Calculated properties

crystal & system & method & remark & result \\
\hline
a-InGaO (In:Ga = 2:1) & O atom (bonded to 1 In and 2 Ga; 3.00 Å from the defect) at an O vacancy holding one H (charge -1; as H on metal; the missing O was bonded to 2 In and 1 Ga; nearest metals Ga at 1.9 Å, In at 2.2 Å, In at 2.3 Å, In at 3.0 Å and In at 3.6 Å) & r2SCAN & such values missed their lab check; a learned potential made the glass; it may ionize in a larger cell; metals trap two of the electrons, and in HSE06 such forms are almost never as stable as charge +1; includes a lasting rearrangement of the glass & quadrupole coupling C_Q of ¹⁷O 5.99 MHz; field-gradient asymmetry η 0.60 \\
amorphous multicomponent oxide with In, Ga and Zn cations in a mole ratio of 2:1:2 & O atom (bonded to 1 In, 1 Ga and 2 Zn at 1.91 to 2.19 Å), pristine structure from quench run 6 & LAK on r²SCAN geometries & such values missed their lab check; a learned potential made the glass & quadrupole coupling C_Q of ¹⁷O 1.94 MHz \\